DFT results

Task: estimate the LAK on r2SCAN geometries result for an O atom (bonded to 3 Ga at 1.82 to 1.89 Å) (the higher in coupling of 2 such) in amorphous In-Ga oxide (In:Ga = 1:5) (defect-free, quenched sample 8) (remark: such values missed their lab check; a learned potential made the glass).
Answer: ¹⁷O NMR quadrupolar coupling parameter C_Q 5.70 MHz

Q: What does DFT-r2SCAN give for an O atom (neighbours Ga at 1.82 Å (which has 4 O), Ga at 1.84 Å (3 O), Ga at 1.88 Å (5 O); 2.59 Å from the defect) at an O vacancy holding two H (charge 0; as two H on metals; the missing O was bonded to 3 Ga; nearest metals Ga at 1.7 Å, Ga at 1.9 Å, Ga at 2.3 Å, Ga at 3.3 Å and Ga at 3.4 Å) in a-Ga-Zn-O (cation ratio Ga:Zn = 5:1) (remark: such values missed their lab check; a learned potential made the glass)?
A: The ¹⁷O NMR quadrupolar coupling parameter C_Q is 5.01 MHz and the quadrupolar asymmetry parameter ηQ is 0.82.

Q: What does HSE06 on r2SCAN geometries give for an O atom (bonded to 2 Ga and 1 Zn; 3.17 Å from the defect) at an O vacancy holding one H (charge +1; as H on metal; the missing O was bonded to 2 Ga and 1 Zn; nearest metals Ga at 1.8 Å, Zn at 2.0 Å, Ga at 3.1 Å, Ga at 3.5 Å and Zn at 3.6 Å) in a-Ga-Zn-O (cation ratio Ga:Zn = 1:1) (remark: such values missed their lab check; a learned potential made the glass)?
A: The ¹⁷O NMR quadrupolar coupling parameter C_Q is 4.89 MHz.

Task: estimate the LAK on r2SCAN geometries result for an O atom (bonded to 2 In and 1 Ga at 1.84 to 2.06 Å) in a-In-Ga-O (cation ratio In:Ga = 1:1) (pristine structure from quench run 5) (remark: such values missed their lab check; a learned potential made the glass).
Answer: ¹⁷O NMR quadrupolar coupling parameter C_Q 4.71 MHz